formula & case & functional & remark & vacuum level shift relative to the unmodified surface, referenced to the electrostatic potential deep in the slab [eV] \\
\hline
β-Si3N4(0001) with 6.0 OH and 6.0 NH per nm², after replacing 6.0 OH per nm² by Br & 1.50 nm² cell & r2SCAN+rVV10 & the starting surface has a lower form & -0.13 \\
GaN(10-10), with one OH on each top Ga and one H on each top N, after replacing 6.1 OH per nm² by F & 0.99 nm² cell & RPBE//r2SCAN+rVV10 & - & 1.47 \\
HBr-dosed m-WO$_3$(001), initially clean, at an uptake of 1.8 HBr nm⁻² & 1.08 nm^2 surface supercell & r2SCAN+rVV10 & - & -0.01 \\
initially bare amorphous-phase Al$_2$O$_3$ with 5.4 × 10¹⁴ S atoms/cm² incorporated in place of O & 1.11 nm^2 surface supercell & HSE06//r2SCAN+rVV10 & a rebuilt layer, which a real surface needn't reach; one patch of a glass that a learned potential made & 1.22 \\
tetragonal SrTiO$_3$(001) (TiO$_2$ termination), clean at the outset, after O→F exchange of 5.0 O per nm² with 2 F per O removed & 1.21 nm^2 surface supercell & RPBE//r2SCAN+rVV10 & a rebuilt layer, which a real surface needn't reach; the slab may be too thin & 0.67 \\
fluorinated (110) face of rutile-phase GeO$_2$ with, per square nanometer, 5.6 terminal and 5.6 bridging fluorine atoms and an additional 1.9 adsorbed HF & 1.07 nm^2 surface supercell & RPBE//r2SCAN+rVV10 & sensitive to the slab's thickness & 0.27 \\
Si(110):H (one H per top Si atom) after 7.2 nm⁻² of the H is displaced by I & 1.25 nm^2 surface supercell & r2SCAN+rVV10 & a rebuilt layer, which a real surface needn't reach; this method missed its lab check on level shifts & 0.53 \\
initially bare diamond(100), with symmetric dimers (2×1), after adsorbing 1.0 HF per nm² & 1.01 nm^2 surface supercell & rev-vdW-DF2//r2SCAN+rVV10 & r2SCAN+rVV10 missed its lab check on level shifts; r2SCAN+rVV10's magnetism here may be an artefact & -0.07 \\
bare GaAs(110) following chlorine adsorption, 3.0 × 10¹⁴ cm⁻² Cl added & 1.35 nm^2 surface supercell & RPBE//r2SCAN+rVV10 & a rebuilt layer, which a real surface needn't reach; r2SCAN+rVV10 missed its lab check on level shifts & 0.86 \\
fluorinated anatase TiO$_2$(001) (F_term = 4.7 nm⁻²) after exchanging 2.3 O nm⁻² for 2 F each & 1.28 nm^2 surface supercell & RPBE//r2SCAN+rVV10 & a rebuilt layer, which a real surface needn't reach & 0.11 \\
Ge(111) bearing one Cl per top Ge atom, following adsorption of 6.4 Cl per nm² & 1.25 nm^2 surface supercell & HSE06//r2SCAN+rVV10 & a rebuilt layer, which a real surface needn't reach; r2SCAN+rVV10 missed its lab check on level shifts & -0.05 \\
hydroxylated (001)-oriented monoclinic ZrO$_2$ with 7.5 bridging OH nm⁻², plus 0.9 adsorbed HF nm⁻² & 1.07 nm^2 surface supercell & r2SCAN+rVV10 & - & 0.06 \\
wurtzite ZnO(10$\bar{1}$0) slab with 4.5 hydrogen atoms adsorbed per square nanometer of its initially bare face & 1.34 nm^2 surface supercell & RPBE//r2SCAN+rVV10 & - & 0.35 \\
4H-polytype SiC(0001) with a single H on each top Si atom, after it has adsorbed 12.2 H per nm² & 0.98 nm^2 surface supercell & HSE06//r2SCAN+rVV10 & a rebuilt layer, which a real surface needn't reach; on the hexagonally stacked one of this polytype's two terraces; r2SCAN+rVV10 missed its lab check on level shifts & -0.54 \\
α-quartz SiO2(10-10) with 7.6 vicinal silanols per nm², after adsorbing 4.6 HF per nm² & 1.31 nm^2 surface supercell & HSE06//r2SCAN+rVV10 & - & 0.25 \\
a-Si$_2$N$_2$O bearing 1.7 NH$_2$, 3.4 OH and 3.4 NH nm⁻², after adsorption of 5.1 HCl nm⁻² & 1.18 nm^2 surface supercell & r2SCAN+rVV10 & a rebuilt layer, which a real surface needn't reach; one patch of a glass that a learned potential made; the starting surface has a lower form & 1.08 \\